Simulation summary

- Ti2CuAl(110) surface [Pmmm, No. 47], 6.9 Å film: DFT (PBEsol) work function φ 4.37 eV
- LiAg3 [I4/mmm], (100) surface, 6.0 Å film: PBEsol+SOC (remark: doubtful) density of states within about 0.2 eV of the Fermi energy 0.375 states/eV per atom
- MgZnO2 [R-3m]: DFT (PBEsol) volume 9.5 Å^3/atom
- Hf2CrN3(10-10) surface [P-3m1, No. 164], 5.5 Å film: RPBE work function φ 2.97 eV
- BaSrMgTeO6 [F-43m, No. 216], N substituting for O (N_O), 16.7% N: DFT (PBEsol) (remark: doubtful) maximum local spin moment 0.526 μB
- HfTiVN3 [P-3m1, No. 164], Zr substituting for Ti (Zr_Ti), 16.7% Zr: DFT (r2SCAN) density of states within about 0.4 eV of the Fermi energy 0.511 states/eV per atom
- Ge2Si(100) surface [I-4m2, No. 119], 4.0 Å film, hydrogen-capped: vdW-DF2 electron affinity 3.30 eV
- InAl4Sb5(11-20) surface [R3m, No. 160], 4.5 Å film: DFT (r2SCAN) calculated lowest direct band-gap energy E_dir 1.741 eV